Simulation summary

| Formula | System | Theory | Remark | Result |
|---|---|---|---|---|
| freestanding HfO2 membrane with (101) faces and 8 cation layers, derived from the polar oIII polymorph (Pca2_1) | P ∥ c, F⁻(ads) on the P+ face and substitutional F_O on the P− face, 1 of each per 36 Å² cell | HSE06 on r2SCAN+rVV10 geometries | not checked against measurements; the k-mesh can miss a band edge | EA (bulk band edge, positive polar face) 1.77 eV; bulk-based EA of the negatively polarized surface 2.35 eV |
| freestanding (111)-oriented monoclinic ZrO2 (P21/c) thin film with a thickness of 5 cation layers | double-sided H2O adsorption, 5 per side per 49 Å² cell | one-shot HSE06 on r2SCAN+rVV10 orbitals and geometries | not checked against measurements; some molecules are loosely bound and turn easily; sensitive to the arrangement of H; the k-mesh can miss a band edge | depth of the bulk conduction band minimum below the mean vacuum level of the two faces 0.92 eV |